formula, functional, remark, log10 k_des (s⁻¹) at 200 °C, log10 k_des (s⁻¹) at 300 °C, log10 k_des (s⁻¹) at 400 °C
MoH2Cp2 adsorbed on Mo(111), detailed balance with unit sticking on optB88-vdW//rev-vdW-DF2, "the same calculation in rev-vdW-DF2 missed its lab check on binding energies; some starts fell apart, so it may be short-lived", -20.7, -13.9, -9.2